1. MgBe<sub>3</sub>SeTe<sub>3</sub> (space group R3m), -1.6% strain applied along the [0001] axis: GFN1-xTB (tight binding) (remark: without LO-TO splitting) highest optical phonon frequency at Γ 662 cm⁻¹
2. ordered Hg<sub>0.5</sub>Zn<sub>0.5</sub>S<sub>0.5</sub>Se<sub>0.5</sub> (space group R3m), -1% (0001) biaxial strain: r²SCAN (remark: without LO-TO splitting) highest optical phonon frequency at Γ 297 cm⁻¹
3. InPS<sub>3</sub> (space group Cmc2<sub>1</sub>): r2SCAN+D3(BJ) (remark: without LO-TO splitting) highest optical phonon frequency at Γ 442 cm⁻¹
4. Ga<sub>2</sub>Cu<sub>2</sub>ScY (space group P-3m1), under 3 GPa pressure: r²SCAN (remark: without LO-TO splitting) highest optical phonon frequency at Γ 254 cm⁻¹
5. PdV<sub>5</sub> (space group Cmmm), keeping the Nb<sub>5</sub>Pd lattice: PBEsol (remark: without LO-TO splitting) highest optical phonon frequency at Γ 199 cm⁻¹
6. CdCa<sub>4</sub>Ba (space group P4/mmm), +3% (001) biaxial strain: r²SCAN (remark: without LO-TO splitting) highest optical phonon frequency at Γ 175 cm⁻¹
7. SnSrBa (space group F-43m): r²SCAN (remark: without LO-TO splitting) highest optical phonon frequency at Γ 101 cm⁻¹
8. GaSc<sub>3</sub>C (space group P6<sub>3</sub>/mmc): PBEsol (remark: without LO-TO splitting) highest optical phonon frequency at Γ 689 cm⁻¹
9. cubic zirconium(IV) nitride, +2% (001) biaxial strain: PET-OMat-S (machine-learned potential) (remark: without LO-TO splitting) highest optical phonon frequency at Γ 632 cm⁻¹
10. VRbCl<sub>6</sub> (space group C2/m): PBEsol (remark: without LO-TO splitting) highest optical phonon frequency at Γ 344 cm⁻¹
11. Ti2Rh (space group I4/mmm), -2% uniaxial strain along [001]: PBEsol (remark: without LO-TO splitting) highest optical phonon frequency at Γ 350 cm⁻¹
12. Cd3Ag (space group Cmmm): r²SCAN (remark: without LO-TO splitting) highest optical phonon frequency at Γ 152 cm⁻¹
13. Sc<sub>3</sub>Se<sub>2</sub>S (space group Immm), -1% strain applied along the [001] axis: r²SCAN (remark: without LO-TO splitting) highest optical phonon frequency at Γ 365 cm⁻¹
14. Al<sub>3</sub>CuTi<sub>2</sub> (space group R-3m), +1.5% (11-20) biaxial strain: PBEsol (remark: without LO-TO splitting) highest optical phonon frequency at Γ 531 cm⁻¹
15. InGa4Sb5 (space group R3m), -1.2% biaxial strain in the (0001) plane: PBEsol (remark: without LO-TO splitting) highest optical phonon frequency at Γ 219 cm⁻¹
16. BiSbIn<sub>2</sub>O<sub>6</sub> (space group Pmn2<sub>1</sub>): PBEsol (remark: without LO-TO splitting) highest optical phonon frequency at Γ 554 cm⁻¹